r2SCAN gives Ni3Sn (I4/mmm) a relative excess of N(E) just below EF over N(E) just above of 21 % and a DOS on the side of EF with fewer states of 0.52 per eV per atom.

r2SCAN predicts that ScNi2Ge2 (I4/mmm) has a relative excess of N(E) just below EF over N(E) just above of 25 % and a DOS on the side of EF with fewer states of 0.54 per eV per atom.

r2SCAN predicts that orthorhombic Ti3Sn has a relative excess of N(E) just below EF over N(E) just above of -3 % and a DOS on the side of EF with fewer states of 0.78 per eV per atom.